DFT results

## aqueous [Zr(C6H5O7)(OH)(H2O)4], square antiprismatic, singlet, ligand bound by 1 alcohol O and 2 carboxyl O, protonated at carboxyl O; ligand, in any protonation state: citrate
B3LYP-D4/C-PCM with no outer waters results
bond length from Zr to the ligand's alcohol O: 2.053 Å
shortest bond length from Zr to the ligand's carboxyl O: 2.202 Å
longest bond length from Zr to the ligand's carboxyl O: 2.219 Å
bond length from Zr to hydroxide: 2.040 Å
shortest bond length from Zr to water: 2.310 Å
longest bond length from Zr to water: 2.380 Å